{"compound": "SrTiSi2O7", "space_group": "Cmcm", "system": "+1.5% uniaxial strain along [001]", "method": "SevenNet-l3i5 (machine-learned potential)", "energy relative to the unstrained cell [meV/atom]": 2.060, "uniaxial stress, positive in tension [GPa]": 3.408}
{"compound": "ordered Zr0.5Ti0.5O2", "space_group": "C2, #5", "system": "(001) plane strained biaxially by +3%", "method": "PET-MAD-S 1.6 (machine-learned potential)", "energy relative to the unstrained cell [meV/atom]": 14.85, "mean in-plane stress, positive in tension [GPa]": 5.954}
{"compound": "Ti3Pd5", "space_group": "P4/mmm, #123", "system": "under biaxial strain of +1.6% in the (110) plane, other dimensions fixed", "method": "HSE12s", "energy relative to the unstrained cell [meV/atom]": 9.559, "mean in-plane stress, positive in tension [GPa]": 5.982}
{"compound": "Rb3CdH5", "space_group": "I4/mcm, #140", "system": "under biaxial strain of +2.4% in the (001) plane, other dimensions fixed", "method": "PET-MAD-S 1.6 (machine-learned potential)", "energy relative to the unstrained cell [meV/atom]": 2.382, "mean in-plane stress, positive in tension [GPa]": 0.718}
{"compound": "Al2BP3", "space_group": "I-4m2", "system": "+6.75% shear strain between [001] and [110]", "method": "DFT-LDA", "energy relative to the unstrained cell [meV/atom]": 17.17, "shear stress [GPa]": 4.802}
{"compound": "Ti2FeIr2PdAl2", "space_group": "P-4m2, #115", "system": "(001) plane strained biaxially by -2%", "method": "HSE12s", "remark": "doubtful", "energy relative to the unstrained cell [meV/atom]": 6.753, "mean in-plane stress, positive in tension [GPa]": -3.650}
{"compound": "YScAu2Ge2", "space_group": "P3m1, #156", "system": "(0001) plane strained biaxially by -0.8%", "method": "rev-vdW-DF2", "energy relative to the unstrained cell [meV/atom]": 1.993, "mean in-plane stress, positive in tension [GPa]": -1.958}
{"compound": "InAlBP3", "space_group": "Cm, #8", "system": "uniaxially strained by +2.4% along [010], zero transverse strain", "method": "GGA-PBEsol", "energy relative to the unstrained cell [meV/atom]": 4.936, "uniaxial stress, positive in tension [GPa]": 3.538}